Computed values

[DFT (r2SCAN)] Ta7Ir6 (space group R-3m, rhombohedral): lattice constant a = 5.254 Å, lattice constant c = 26.76 Å
[DFT (r2SCAN)] RhCo4Al5 (space group P4/mmm), Ni substituting for Rh, 1 in 4 (remark: doubtful): lattice constant a = 2.867 Å, lattice constant c = 14.21 Å, mean distance from the doped site to its 14 nearest neighbours = 2.683 Å, change in volume per atom = 0.100 %
[DFT (r2SCAN)] Ti3Te4 (space group C2/m, monoclinic): lattice constant a = 14.37 Å, lattice constant b = 3.844 Å, lattice constant c = 7.089 Å, density = 6.375 g/cm³, mean distance to the nearest neighbour = 2.752 Å, β of the conventional cell = 119.5 °
[DFT (r2SCAN)] Y2Au3Zn4Al (space group C222, orthorhombic), Cu_Au center (8-fold site), 1 in 9: lattice constant a = 5.628 Å, lattice constant b = 5.648 Å, lattice constant c = 11.74 Å, mean distance from the doped site to its 8 nearest neighbours = 2.641 Å, change in volume per atom = -0.981 %
[DFT (r2SCAN)] TaNbC2 (space group R3m), O substituting for C (site 2 of 8), 12.5% O: lattice constant a = 3.155 Å, lattice constant c = 62.71 Å, mean distance from the doped site to its 6 nearest neighbours = 2.389 Å, change in volume per atom = 0.750 %
[DFT (r2SCAN)] ordered AgCl0.75Br0.25 (space group I-42m, tetragonal): lattice constant a = 6.052 Å, lattice constant c = 12.09 Å
[DFT (r2SCAN)] BaCdSbF (space group P4/nmm, tetragonal), Si_Sb center, 25% Si: lattice constant a = 4.534 Å, mean distance from the doped site to its 4 nearest neighbours = 2.738 Å, change in volume per atom = -2.281 %
[DFT (r2SCAN)] MoSi2-type Au2Al: lattice constant a = 3.336 Å